Computed values

compound	symmetry	functional	lowest optical phonon at the zone centre (negative if imaginary) [cm⁻¹]
CoZnTe2	#164	GGA-PBEsol	100.2